Calculations on intermetallic LaCdTl in P6_3/mmc, hexagonal with r2SCAN meta-GGA yield a density of 8.89 g/cm3, a ΔE vs. competing phases of 57 meV/atom and a DOS at EF of 0.50 per eV per atom.

Calculations on iron cobalt germanide (FeCo3Ge) in Cmcm, orthorhombic with r2SCAN meta-GGA yield a density of 8.85 g/cm3, a ΔE vs. competing phases of 37 meV/atom, an energy of cohesion of 4.67 eV per atom and a DOS at EF of 0.52 per eV per atom.

With r2SCAN meta-GGA, we obtain for BeB12C2 in R-3m a density of 2.43 g/cm3, a ΔE vs. competing phases of 95 meV/atom and an energy of cohesion of 6.26 eV per atom.

With r2SCAN meta-GGA, we obtain for chalcopyrite AgAlSe2 in I-42d a density of 4.94 g/cm3 and an energy of cohesion of 3.62 eV per atom. Experimentally, AgAlSe2 (I-42d) has a density of 5.07 g/cm³ (chalcopyrite, X-ray).

Calculations on intermetallic Zr4MoZn3 in P4/mmm, tetragonal with r2SCAN meta-GGA yield a density of 7.35 g/cm3, a ΔE vs. competing phases of 11 meV/atom, an energy of cohesion of 4.35 eV per atom and a DOS at EF of 0.60 per eV per atom.

Calculations on V3Cr2 in I4/mmm with r2SCAN meta-GGA yield a density of 6.75 g/cm3, a ΔE vs. competing phases of 19 meV/atom, an energy of cohesion of 4.18 eV per atom and a DOS at EF of 0.96 per eV per atom.

Calculations on rubidium mercury tin sulfide (Rb2HgSnS4) in C2, monoclinic with r²SCAN+rVV10 yield a density of 4.43 g/cm3, a ΔE vs. competing phases of 2 meV/atom and an energy of cohesion of 3.15 eV per atom.

Calculations on strontium ruthenium boride (SrRu2B2) in I4/mmm, tetragonal with r2SCAN meta-GGA yield a density of 6.17 g/cm3, a ΔE vs. competing phases of -25 meV/atom, an energy of cohesion of 5.75 eV per atom and a DOS at EF of 0.42 per eV per atom.

Calculations on intermetallic GdCoAl4 in Pmma, orthorhombic with r2SCAN meta-GGA yield a density of 5.28 g/cm3, a ΔE vs. competing phases of 0 meV/atom, an energy of cohesion of 4.36 eV per atom and a DOS at EF of 0.22 per eV per atom.

Calculations on Sr2Mg3H10 in C2/m with r2SCAN meta-GGA yield a density of 2.50 g/cm3, a ΔE vs. competing phases of 1 meV/atom and an energy of cohesion of 2.58 eV per atom.

Calculations on BO3RbSr in P6_3/mmc, hexagonal with r2SCAN meta-GGA yield a density of 4.10 g/cm3, a ΔE vs. competing phases of 22 meV/atom and an energy of cohesion of 5.57 eV per atom.

Calculations on YNiAl5 in Cmcm with r2SCAN meta-GGA yield a density of 3.62 g/cm3, a ΔE vs. competing phases of 239 meV/atom, an energy of cohesion of 4.10 eV per atom and a DOS at EF of 0.50 per eV per atom.

With r2SCAN meta-GGA, we obtain for lanthanum oxide (La2O) in R-3m, rhombohedral a density of 6.21 g/cm3, a ΔE vs. competing phases of 149 meV/atom, an energy of cohesion of 5.46 eV per atom and a DOS at EF of 0.39 per eV per atom.

With r²SCAN+rVV10, we obtain for α-rhombohedral boron a density of 2.49 g/cm3, a ΔE vs. competing phases of 0 meV/atom and an energy of cohesion of 6.30 eV per atom. Experimentally, B (phase not stated) has a cohesive energy of 565 kJ/mol (sublimation enthalpy). Experimentally, B (β, R-3m) has a density of 2.3 g/cm³.

Calculations on yttrium tantalum oxide (YTa3O9) in P2_1/m, monoclinic with r2SCAN meta-GGA yield a density of 8.01 g/cm3, a ΔE vs. competing phases of 1 meV/atom and an energy of cohesion of 7.43 eV per atom.

With r²SCAN+U, we obtain for Ca5V3O12 in P212121 a density of 3.20 g/cm3 and a ΔE vs. competing phases of -9 meV/atom.

Calculations on intermetallic Co2TaAl in Fm-3m, cubic with r2SCAN meta-GGA yield a density of 10.42 g/cm3, a ΔE vs. competing phases of -102 meV/atom, an energy of cohesion of 5.75 eV per atom and a DOS at EF of 0.19 per eV per atom.

Calculations on CuP2S6V in P1, triclinic with r²SCAN+rVV10 yield a density of 3.07 g/cm3, a ΔE vs. competing phases of 18 meV/atom and an energy of cohesion of 3.99 eV per atom.

With r2SCAN meta-GGA, we obtain for fluorite uranium dioxide a density of 10.96 g/cm3, a ΔE vs. competing phases of 20 meV/atom and an energy of cohesion of 7.39 eV per atom. As measured, it has a density of 10.96 g/cm³ (face-centred cubic) and a cohesive energy of 7.1657 eV per atom (0 K).

With r²SCAN+U, we obtain for bismuth copper oxide (Bi3CuO6) in P2/m, monoclinic a density of 8.95 g/cm3 and a ΔE vs. competing phases of 85 meV/atom.

With rev-vdW-DF2, we obtain for AuCl in I41/amd a density of 7.68 g/cm3 and a ΔE vs. competing phases of 10 meV/atom. Measurements on AuCl (I41/amd) find a density of 7.8 g/cm³ (293 K, pycnometry).

With r2SCAN meta-GGA, we obtain for samarium silver fluoride (SmAgF4) in P-6, hexagonal a density of 6.87 g/cm3 and a ΔE vs. competing phases of -2 meV/atom.

With r2SCAN meta-GGA, we obtain for BaLaZnRuO6 in P1 a density of 6.99 g/cm3, a ΔE vs. competing phases of 20 meV/atom and an energy of cohesion of 5.43 eV per atom.

Calculations on intermetallic Cs2SnBi2 in Ibam, orthorhombic with r²SCAN+rVV10 yield a density of 5.47 g/cm3, a ΔE vs. competing phases of 12 meV/atom and an energy of cohesion of 2.46 eV per atom.

Calculations on intermetallic NiBe4Al in F-43m, cubic with r2SCAN meta-GGA yield a density of 3.74 g/cm3, a ΔE vs. competing phases of -31 meV/atom, an energy of cohesion of 4.21 eV per atom and a DOS at EF of 0.21 per eV per atom.

With r2SCAN meta-GGA, we obtain for B2 LuZn in Pm-3m a density of 9.57 g/cm3, a ΔE vs. competing phases of -64 meV/atom, an energy of cohesion of 3.26 eV per atom and a DOS at EF of 0.63 per eV per atom.

Calculations on intermetallic Mn2Pd3 in I4/mmm, tetragonal with r2SCAN meta-GGA yield a density of 9.65 g/cm3, a ΔE vs. competing phases of 18 meV/atom, an energy of cohesion of 4.23 eV per atom and a DOS at EF of 0.28 per eV per atom.

With r2SCAN meta-GGA, we obtain for strontium hydride in Fm-3m, cubic a density of 2.96 g/cm3, a ΔE vs. competing phases of 28 meV/atom and an energy of cohesion of 2.79 eV per atom. When SrH2 (Pnma) is measured, the cohesive energy is 2.69 eV per atom. When SrH2 (orthorhombic, Pnma) is measured, the density is 3.26 g/cm³.

Calculations on silver beryllium tin selenide (Ag2BeSnSe4) in I-4, tetragonal with r2SCAN meta-GGA yield a density of 5.59 g/cm3, a ΔE vs. competing phases of 1 meV/atom and an energy of cohesion of 3.32 eV per atom.

With r²SCAN+U, we obtain for Ruddlesden–Popper O7Sr3V2 (spin-paired calculation) a density of 5.37 g/cm3 and a DOS at EF of 0.285 per eV per atom.

Calculations on lutetium manganese germanide (LuMn2Ge2) in I4/mmm, tetragonal with r2SCAN meta-GGA yield a density of 8.15 g/cm3, a ΔE vs. competing phases of -23 meV/atom, an energy of cohesion of 4.21 eV per atom and a DOS at EF of 0.57 per eV per atom.

With revTPSS, we obtain for zirconium antimonide (Zr5Sb4) in P6_3/mcm, hexagonal a density of 7.93 g/cm3 and a DOS at EF of 0.67 per eV per atom.